dissociation of adsorbed HCHO into CH₂* and O* on Ru(0001) bearing 1.3 2,4-dimethylpentadienyl per nm², 1.59 nm² cell, dmpd: 2,4-dimethylpentadienyl
functional: rev-vdW-DF2
remark: this method missed its lab check on clean surfaces' barriers; the clean surface's cell may differ in width
ETS(covered) − ETS(clean), both relative to the gas phase: 0.16 eV